## orthorhombic PdNi2Sc6 (No. 71)
r²SCAN results
theoretical band gap: 0.0 eV